First-principles data

With r2SCAN, we obtain for Y2ScGe2 [P4/mbm] a principal component of the electric field gradient at the yttrium site of 2.25 ×10²¹ V/m², an EFG asymmetry parameter η at the Y site of 0.07, a principal component of the electric field gradient at the scandium site of 2.13 ×10²¹ V/m², an EFG asymmetry parameter η at the Sc site of 0.00, a magnitude of e²qQ/h at the Sc site of 11.3 MHz and a max. NQR freq. (Sc) of 2.43 MHz.

With r2SCAN, we obtain for NaPtF5 [C2/c] a principal component of the electric field gradient at the sodium site of -0.77 ×10²¹ V/m², an EFG asymmetry parameter η at the Na site of 0.28, a magnitude of e²qQ/h at the Na site of 1.94 MHz and a max. NQR freq. (Na) of 0.982 MHz.

With r2SCAN+rVV10, we obtain for Y3InTe6 [Cmc21] a principal component of the electric field gradient at the indium site of -5.75 ×10²¹ V/m², an EFG asymmetry parameter η at the In site of 0.88, a magnitude of e²qQ/h at the In site of 107 MHz and a max. NQR freq. (In) of 16.7 MHz.

With r2SCAN, we obtain for V12Ga3As [Pmmm] a principal component of the electric field gradient at the arsenic site of -1.13 ×10²¹ V/m², an EFG asymmetry parameter η at the As site of 0.03, a magnitude of e²qQ/h at the As site of 8.47 MHz and a max. NQR freq. (As) of 4.23 MHz.

Calculations on Ca<sub>2</sub>Ga<sub>2</sub>GeO<sub>7</sub> [P2<sub>1</sub>, No. 4] with r2SCAN yield a principal component of the electric field gradient at the germanium site of -8.10 ×10²¹ V/m², an EFG asymmetry parameter η at the Ge site of 0.16, a magnitude of e²qQ/h at the Ge site of 38.4 MHz and a max. NQR freq. (Ge) of 6.38 MHz.

With r2SCAN+rVV10, we obtain for SrSn<sub>2</sub>Cl<sub>6</sub>·5H<sub>2</sub>O [C2/c, No. 15] a principal component of the electric field gradient at the strontium site of 2.35 ×10²¹ V/m², an EFG asymmetry parameter η at the Sr site of 0.42, a magnitude of e²qQ/h at the Sr site of 17.3 MHz, a max. NQR freq. (Sr) of 2.85 MHz, a principal component of the electric field gradient at the tin site of -9.75 ×10²¹ V/m² and an EFG asymmetry parameter η at the Sn site of 0.46.

With r2SCAN, we obtain for Ra2GdTaO6 [Fm-3m] a principal component of the electric field gradient at the radium site of 0.00 ×10²¹ V/m², a principal component of the electric field gradient at the gadolinium site of 0.00 ×10²¹ V/m², a principal component of the electric field gradient at the tantalum site of 0.00 ×10²¹ V/m², a principal component of the electric field gradient at the oxygen site of -0.39 ×10²¹ V/m², an EFG asymmetry parameter η at the O site of 0.00 and a magnitude of e²qQ/h at the O site of 0.241 MHz.

Calculations on Rh<sub>2</sub>MnGe [P4/mmm, No. 123] with r2SCAN yield a principal component of the electric field gradient at the germanium site of 2.15 ×10²¹ V/m², an EFG asymmetry parameter η at the Ge site of 0.00, a magnitude of e²qQ/h at the Ge site of 10.2 MHz and a max. NQR freq. (Ge) of 1.70 MHz.

Calculations on La2SiP [Cmcm] with r2SCAN+rVV10 yield a principal component of the electric field gradient at the silicon site of -4.13 ×10²¹ V/m², an EFG asymmetry parameter η at the Si site of 0.47, a principal component of the electric field gradient at the phosphorus site of -0.58 ×10²¹ V/m² and an EFG asymmetry parameter η at the P site of 0.28.

Calculations on Ca<sub>2</sub>MoF<sub>8</sub> [C2/m, No. 12] with r2SCAN+U yield a principal component of the electric field gradient at the calcium site of 2.17 ×10²¹ V/m², an EFG asymmetry parameter η at the Ca site of 0.26, a magnitude of e²qQ/h at the Ca site of 2.14 MHz, a max. NQR freq. (Ca) of 0.455 MHz, a principal component of the electric field gradient at the molybdenum site of -12.5 ×10²¹ V/m² and an EFG asymmetry parameter η at the Mo site of 0.82.

Calculations on Li2Cd2TeO6 [C2/m] with r2SCAN yield a principal component of the electric field gradient at the tellurium site of 2.34 ×10²¹ V/m² and an EFG asymmetry parameter η at the Te site of 0.26.

With r2SCAN+rVV10, we obtain for K<sub>2</sub>SrPbCl<sub>6</sub> [P2<sub>1</sub>/c, No. 14] a principal component of the electric field gradient at the potassium site of -1.12 ×10²¹ V/m², an EFG asymmetry parameter η at the K site of 0.83, a magnitude of e²qQ/h at the K site of 1.63 MHz, a max. NQR freq. (K) of 0.901 MHz, a principal component of the electric field gradient at the strontium site of -0.77 ×10²¹ V/m² and an EFG asymmetry parameter η at the Sr site of 0.69.